DFT results

WC run on orthorhombic TaNb₂VN₄ (Pmm2, orthorhombic) finished: frequency of the lowest Γ-point optical mode (negative values denote imaginary frequencies) = 184.2 1/cm
r2SCAN50 run on monoclinic In₃Al₂PSb₄ (C2, monoclinic), +1.5% biaxial strain parallel to (001) finished: calculated smallest valence-to-conduction band gap at the same k-point = 2.917 eV